Calculated properties

amorphous InGaZnO4 of low density (5.24 g/cm³), O atom (bonded to 1 In and 2 Ga at 1.83 to 2.14 Å), defect-free, quenched sample 4 | LAK on r2SCAN geometries (remark: such values missed their lab check; a learned potential made the glass) | ¹⁷O QCC (C_Q) 3.51 MHz